With HSE06 (partly with r2SCAN force constants) + T-matrix and Boltzmann transport, we obtain for a Cl substitutional on O in α-gallium oxide (charge state +1, free-carrier scattering neglected, defect concentration 1 × 10²⁰ cm⁻³, directionally averaged) (remark: the same calculation in r2SCAN missed its lab check on dopants that give free carriers; the defect's scattering is probably a little low) a κ_L at 200 K of 21.2 W m-1 K-1, a κ_L at 400 K of 9.86 W m-1 K-1 and a κ_L at 600 K of 6.62 W m-1 K-1.
Calculations on an interstitial Ni atom in ZB indium phosphide (q = +1, S = 1/2, n_def = 1 × 10²⁰ cm⁻³, no scattering by free electrons or holes) with r2SCAN + T-matrix and Boltzmann transport (remark: this method missed its lab check on dopants that give free carriers; the defect's scattering is probably a little low; leaves out scattering by the defect's spin or reorientation) yield a κ_L at 200 K of 35.5 W m-1 K-1, a κ_L at 400 K of 20.1 W m-1 K-1 and a κ_L at 600 K of 14.1 W m-1 K-1.
With PBEsol (partly with r2SCAN force constants) + T-matrix and Boltzmann transport, we obtain for a Fe substitutional on Sn in rutile tin dioxide (1 × 10^20 defects per cm^3, each with charge -1 and 5 unpaired electrons, no scattering by free carriers, mean over crystal directions) (remark: the same calculation in r2SCAN missed its lab check on dopants that give free carriers; the defect's scattering is probably a little low; leaves out scattering by the defect's spin or reorientation) a κ_L at 200 K of 56.7 W m-1 K-1, a κ_L at 400 K of 25.4 W m-1 K-1 and a κ_L at 600 K of 16.2 W m-1 K-1.
Calculations on Fe on B's site in BN in F-43m (charge -1, 4 unpaired electrons, no free-carrier scattering, 1e20 defects/cm³) with r2SCAN + T-matrix and Boltzmann transport (remark: this method missed its lab check on dopants that give free carriers; the defect's scattering is probably a little low; leaves out scattering by the defect's spin or reorientation) yield a κ_L at 200 K of 500 W m-1 K-1, a κ_L at 400 K of 292 W m-1 K-1 and a κ_L at 600 K of 247 W m-1 K-1.
Calculations on I on Ge's site in diamond-cubic Ge in Fd-3m (charge +1, no free-carrier scattering, 1e20 defects/cm³) with HSE06 (partly with r2SCAN force constants) + T-matrix and Boltzmann transport (remark: the same calculation in r2SCAN missed its lab check on dopants that give free carriers; rough, as its electronic state depends on the k-points; the force constants are rough) yield a κ_L at 200 K of 37.5 W m-1 K-1, a κ_L at 400 K of 23.4 W m-1 K-1 and a κ_L at 600 K of 17.3 W m-1 K-1.
With PBEsol (partly with r2SCAN force constants) + T-matrix and Boltzmann transport, we obtain for a Sr substitutional on Zn in B4 zinc oxide (direction-averaged, at a neutral defect density of 1e20 cm^-3) (remark: the same calculation in r2SCAN missed its lab check) a κ_L at 200 K of 42.8 W m-1 K-1, a κ_L at 400 K of 22.1 W m-1 K-1 and a κ_L at 600 K of 14.5 W m-1 K-1.
With r2SCAN + T-matrix and Boltzmann transport, we obtain for interstitial Mg in zinc-blende AlP in F-43m (charge +2, no free-carrier scattering, 1e20 defects/cm³) (remark: this method missed its lab check on dopants that give free carriers; the defect's scattering is probably a little low) a κ_L at 200 K of 97.0 W m-1 K-1, a κ_L at 400 K of 47.9 W m-1 K-1 and a κ_L at 600 K of 32.6 W m-1 K-1.